Simulation summary

Cs2GaAlSe4 in C2, (110) surface | r2SCAN meta-GGA | γ_surf 0.13 J m⁻²